First-principles data

At the LAK on r²SCAN geometries level, an O atom (bonded to 1 In, 1 Ga and 1 Zn at 1.86 to 2.21 Å) in low-density a-InGaZnO4 model with ρ = 4.75 g·cm⁻³ (undefected host, quenched structure no. 8) (remark: such values missed their lab check; a learned potential made the glass) shows an oxygen-17 quadrupolar coupling C_Q of 5.38 MHz.